DFT results

With rev-vdW-DF2, we obtain for Al(acac)(CH3)2 adsorbed on Ru(0001) (acac: acetylacetonate) (remark: a pose with a barely broken bond is lower; some starts fell apart, so it may be short-lived) a d(Al_ads–Ru_surf), shortest of 3.16 Å, a d(C_ads–Ru_surf), shortest of 2.20 Å, a d(H_ads–Ru_surf), shortest of 1.98 Å, a d(O_ads–Ru_surf), shortest of 2.10 Å, a longest aluminum-carbon bond length in the adsorbate of 2.00 Å and a longest intra-adsorbate C-C bond length of 1.52 Å.

With rev-vdW-DF2, we obtain for Al(CH₃CH(CH₂)CH₃)F₂* on Al-terminated RuAl(100) a d(Al_ads–Ru_surf), shortest of 2.58 Å, a shortest Al-Al bond length at the adsorbate/surface interface of 2.69 Å, a d(F_ads–Al_surf), shortest of 1.88 Å, a d(Al–C) in the adsorbate of 1.98 Å, a longest intra-adsorbate C-C bond length of 1.54 Å and a d(Al–F) in the adsorbate of 1.84 Å.